Formula  System  Functional  Remark  d_min(Si_molecule–H_inhibitor) [angstrom]  Elevation of the precursor's Si above the highest non-hydrogen atom of the undisturbed layer [angstrom]  q_Bader of the adsorbed molecule [e]
pristine (100) surface of TiN  SiH2I2 adsorbed on a full inhibitor layer of butanethiol (bound by BuSH → C4H9S* + ½ H2; 5.6 per nm²), 1.78 nm² of surface per supercell  r²SCAN+rVV10  the reference layer relaxed to a lower form  3.06  2.7  0.02
clean (110) surface of tungsten  bis(diethylamino)silane adsorbed on a full inhibitor layer of (dimethylamino)trimethylsilane (bound by SiMe3(NMe2) → SiC5H14N* + ½ H2; 2.0 per nm²), 1.48 nm² of surface per supercell  r²SCAN+rVV10  it binds more strongly between the inhibitors  2.98  1.3  -0.01